| crystal | space group | method | remark | elastic modulus C44 [GPa] | Poisson's ratio (Hill) | longitudinal wave velocity of the polycrystalline aggregate [km/s] | vt (polycrystal) [km/s] | Debye temperature ΘD from the average sound velocity [K] |
|---|---|---|---|---|---|---|---|---|
| Ca3BPO3 | P63/mmc | PET-MAD-S 1.6 (machine-learned potential) | - | 41.35 | 0.218 | 7.216 | 4.333 | 561.2 |
| Fe5SiAs | P4/mmm, no. 123 | MACE-MPA-0 (machine-learned potential) | doubtful: it relaxed to a cell whose proportions differ from the given one's by over 8% | 74.63 | 0.330 | 5.425 | 2.736 | 396.3 |